Computed values

Bi3Te2Se [P3m1, #156] by PET-OMAD-S+D3(BJ) (machine-learned potential) => volume 30.1 Å³/atom
GdLaO3 [P3m1] by DFT (PBEsol) => volume 14.9 Å³/atom
NbMoTe4 [P-6m2] by rev-vdW-DF2 => volume 25.9 Å³/atom
MnMoSi2 [P21, #4] by MACE-MPA-0 (machine-learned potential) => volume 13.6 Å³/atom
ordered Cd0.75Hg0.25Te [Pm, #6], -3% axial strain in the [010] direction by DFT (PBE) => volume 35.7 Å³/atom
MgZnSe2 [P63mc], +3.6% biaxial strain in the (0001) plane by r2SCAN meta-GGA => volume 25.5 Å³/atom
Pt2Cu2InAl [P-6m2, #187] by DFT (PBE) => volume 15.0 Å³/atom
InAl2P3 [P3m1, #156] by GFN1-xTB (tight binding) => volume 23.1 Å³/atom